Calculated properties

La3RuZn2 [P4/mmm], -2.4% biaxial strain in the (001) plane
functional: r2SCAN
strain normal to the (001) plane: 3.102 %

Pt3YP [No. 99], (001) in-plane biaxial strain of -1%
functional: r2SCAN
strain normal to the (001) plane: 0.817 %